r²SCAN predicts that Mg2TiFeRh4 (space group P4/mmm) has a lightness in the CIE L*a*b* color space of 80, an a* of -2, a CIE b* of -1 and a CIELAB chroma C* of 2.